First-principles data

Formula, Space group, System, Functional, Result, lab value
KCdZrF₇, "Cmcm, No. 63", -, r2SCAN, total magnetic moment per atom 0.00 μ_B/atom, -
Ba₂CaPd₂(310) surface, "P4/mbm, No. 127", -, r2SCAN, electron work function 2.42 eV, -
La4Lu, I4/m, (101) surface, r2SCAN+rVV10, electron work function 2.88 eV, -
H|Ge1Si1|H at −0.5% strain with 6×10¹² holes per cm², -, -, "VASP (PBE, rigid bands)", Stark shift ΔE_g 64 meV, -
CaCuC, "C2/m, No. 12", spin polarization neglected, r2SCAN+rVV10, mean atomic volume 15.9 A^3/atom, -
L12 LuPd₃, -, -, r2SCAN, total magnetic moment per atom 0.00 μ_B/atom, -
ThW₂O₈ (thorium tungstate), "I4/m, No. 87", -, r2SCAN, mean atomic volume 19.4 A^3/atom, -
"zinc-doped GaSb with a dopant concentration of 10^18.2 cm⁻³, annealed at 350 °C after growth at 700 °C, an anion share of 0.6 and a hydrogen partial pressure of 10^−3 bar", -, -, VASP (PBEsol with hybrid band edges), log10 of the hole concentration in cm⁻³ 18.55; log10 of the compensating charge density in cm⁻³ 15.41; log10 of the solid solubility limit in atoms/cm³ 20.36; supersaturation Δμ -0.866 eV, -
K₂HfF₆ (potassium hexafluorohafnate), "P-3m1, No. 164", -, r2SCAN, density ρ 4.38 g/cm^3; decomposition energy ΔE_d (compound minus competing phases) 25 meV/atom; cohesive energy 5.17 eV per atom, K2HfF6 (C2/c): density 4.76 g/cm³
RhTaO4, I41md, -, r2SCAN+rVV10, theoretical bandgap 1.34 eV, -
Na2ZnCl4, Pnma, -, r2SCAN, mean atomic volume 25.0 A^3/atom, -
ZrTa₃C₄, "R-3m, No. 166", -, r2SCAN, density ρ 12.28 g/cm^3; decomposition energy ΔE_d (compound minus competing phases) 4 meV/atom; cohesive energy 8.29 eV per atom; Fermi-level density of states 0.28 per eV per atom, -